Crystal & Symmetry & Theory & Theoretical direct band gap [eV] \\
\hline
C2HCl5 & P21/c & r2SCAN+D3(BJ) & 5.043 \\